According to GGA-PBEsol, a rhombohedral Ta-Co-Ni compound TaCo2Ni(0001) slab (R-3m) (12.3 Å thick layer) has a DOS near E_F (about ±0.2 eV) of 0.877 states/eV per atom, an electron spin polarization in an energy window around E_F of -53.78 % and a highest spin moment of any atom of 0.836 μ_B.
According to PET-MAD-S 1.6 (machine-learned potential), rhombohedral rhodium sulfide Rh3S8 (R-3) has a bulk modulus B of 96 GPa.
According to r²SCAN, orthorhombic Au-In-Sn compound Au3In5Sn (Imm2) has a DOS near E_F (about ±0.2 eV) of 0.322 states/eV per atom.
At the r²SCAN level, a tetragonal potassium mercury tin selenide K2HgSnSe4(100) slab (I-42m) (12.0 Å thick layer) shows a surface energy γ of 0.22 J m-2.
At the GAM level, a monoclinic La-Ir-Pt compound La3IrPt2(100) slab (C2/m) (20.6 Å thick layer) shows a WF of 3.12 eV.
At the HSE level, Sc8SiAs3Te4 (R-3m) shows a DOS near E_F (about ±0.4 eV) of 0.328 states/eV per atom.
At the r²SCAN level, a tetragonal Mg-Pt-Cu compound Mg4PtCu(100) slab (I422) (6.4 Å thick layer) shows a calculated E_gap of 0.00 eV.
According to HSE, tetragonal Mg-Zr-Pd compound MgZrPd2 (P4/mmm) has a calculated E_gap of 0.00 eV.
According to r2SCAN+SOC, Ba2AuIn4Ge3 (P-4m2) has a heat of formation of -0.45 eV atom⁻¹.
According to OFR2, orthorhombic Zr4V8W4C5N3 (Fmm2) (remark: doubtful: it includes the strain energy of another functional's geometry) has a heat of formation of -0.57 eV atom⁻¹.
According to PBEsol+DMFT, tetragonal Fe-Co compound FeCo2 (P4/mmm) has a max. long-lived d moment (PM state) of 2.359 μ_B and a largest unscreened (instantaneous) d-shell local moment of 2.650 μ_B.
According to optB88-vdW, an ultrathin sheet of rhombohedral SbAt3 (R-3) (3L) has an EA of 4.35 eV.
According to optB88-vdW, the (10-11) facet of rhombohedral trihafnium tetranitride (Hf3N4) (R-3m) (14.6 Å thick layer) (remark: doubtful: it includes the strain energy of another functional's geometry) has a surface energy γ of 1.24 J m-2.
According to LDA, a Ta-on-Nb substitution in tetragonal Nb-Pd-Zn compound NbPd3Zn2 (P4/mmm) (on 1 of 4 sublattice sites) (remark: doubtful: it includes the strain energy of another functional's geometry) has an energy of substitution of -0.02 eV.
According to r²SCAN, a rhombohedral Mo-Ru-Cu-Al compound Mo2Ru4CuAl(11-20) slab (R-3m) (4.3 Å thick layer) has a DOS near E_F (about ±0.2 eV) of 0.895 states/eV per atom.
According to HISS, trigonal Mg-Sc-Pt compound MgScPt (P31m) has a DOS near E_F (about ±0.4 eV) of 0.517 states/eV per atom.
According to PET-OMAD-S (machine-learned potential), Ti5AlSb2 (I4/mcm) has a lowest q = 0 optical phonon frequency ν_opt (minus sign if imaginary) of 78.11 cm^-1.
At the HSE level, a Pd-on-Si substitution (site 2 of 4) in triclinic silicon dioxide (SiO2) (P1) (on 1 of 8 sublattice sites) shows a calculated largest energy gap near the Fermi level of 2.920 eV and a calculated HOMO-LUMO gap of 2.343 eV. When undoped SiO2 (phase not stated) is measured, the band gap is 9.0 eV (indirect).
According to LDA, a slab model of the (100) surface of scandium aluminum germanide ScAlGe (~8 Å thick, indexed on the ordered crystal's axes, outermost Al replaced by Ga) has a WF of 3.47 eV.
According to r²SCAN, tetragonal Sc4AsSe3 (I4/mmm) has a DOS near E_F (about ±0.4 eV) of 0.506 states/eV per atom.
According to HSE, a S-on-F substitution in cubic lutetium trifluoride (LuF3) (Pm-3m) (on 1 of 24 sublattice sites) (remark: doubtful: it includes the strain energy of another functional's geometry) has an energy of substitution of 5.83 eV.
According to MS0, a tetragonal Pd-Au compound Pd4Au5(110) slab (I4/mmm) (12.0 Å thick layer) has a WF of 5.27 eV.
At the HISS+SOC level, a cubic Sc-Pt-Pd-In compound ScPtPdIn(110) slab (F-43m) (6.9 Å thick layer) shows a calculated E_gap of 0.00 eV.
At the r²SCAN level, a Bi-on-Sn substitution (5-fold site) in orthorhombic Sr-Rh-Sn compound SrRh2Sn2 (Cmme) (on 1 of 12 sublattice sites) shows an a of 6.414 Å, a lattice parameter b of 6.422 Å, a lattice constant c of 10.83 Å, a mean dopant-site bond length (CN = 5) of 2.695 Å and a relative change in volume per atom of 0.601 %.
According to HSE, tetragonal ordered BaHf0.5Zr0.25Ti0.25S3 (I4mm) has a calculated E_gap of 1.01 eV.
According to GGA-PBEsol, orthorhombic Ti-Ni-Pd-Al compound Ti5Ni4Pd2Al (Imm2) has a total magnetic moment per atom of 0.06 μB/atom.
According to HISS, an orthorhombic Mn-Pt-Zn compound MnPt2Zn8(010) slab (Immm) (10.5 Å thick layer) (remark: not the ground state) has a DOS near E_F (about ±0.2 eV) of 0.244 states/eV per atom and a highest spin moment of any atom of 4.460 μ_B.
According to OFR2, tetragonal strontium palladium arsenide SrPd2As4 (I4/mmm) has a DOS near E_F (about ±0.4 eV) of 0.351 states/eV per atom.
At the HSE level, a Br-on-Se substitution in rhombohedral SrLaAsSe (R3m) (on 1 of 7 sublattice sites) (remark: doubtful: it includes the strain energy of another functional's geometry) shows an energy of substitution of 0.74 eV.
According to GGA-PBEsol, the (110) facet of tetragonal ruthenium monoboride (RuB) (I41md) (7.0 Å thick layer) has a DOS near E_F (about ±0.2 eV) of 0.791 states/eV per atom.
At the HSE level, a tetragonal Mg-Sc-Al compound MgSc4Al5(101) slab (P4/mmm) (9.3 Å thick layer) shows a calculated E_gap of 0.00 eV.
At the r²SCAN level, monoclinic Sn4Si2Ge5N (Cm) (near configuration) (remark: doubtful: the cells may differ in a second way, such as a distortion that only some of them made, so their differences needn't come from the stated change) shows a pair association energy (negative favors association) of -1.406 eV.